Computed values

Q: What does PBE plus HSE06's difference at one k-point, with HSE06 band edges give for the Te impurity in 4-µm-thick silicon with a doping concentration of 6 × 10¹⁴ cm⁻³?
A: The position of the first defect level above the top of the valence band is 0.643 eV and the last level's depth below the conduction band minimum is 0.210 eV.